{"formula": "(100)-oriented ordered Zr0.5Ti0.5Si surface", "sg": "Pmn21", "case": "slab thickness = 5.6 Å", "xc": "PET-OMat-S (machine-learned potential)", "surface energy γ [J/m²]": 1.8}
{"formula": "(101)-oriented Zr2Ir surface", "sg": "I4/mcm", "case": "slab thickness = 10.6 Å", "xc": "DFT-LDA", "remark": "doubtful: it includes the strain energy of another functional's geometry", "surface energy γ [J/m²]": 2.3}
{"formula": "(11-20)-oriented CoNiCu2Al6 surface", "sg": "P3m1", "case": "slab thickness = 6.1 Å", "xc": "PET-OMat-S (machine-learned potential)", "surface energy γ [J/m²]": 1.5}
{"formula": "TiO2", "sg": "Pnma", "case": "(001) surface, 18.1 Å film", "experiment": "TiO2 (rutile, P42/mnm): mean surface energy = 2.2 J/m² (anhydrous surface)", "xc": "DFT (PBEsol)", "surface energy γ [J/m²]": 0.8}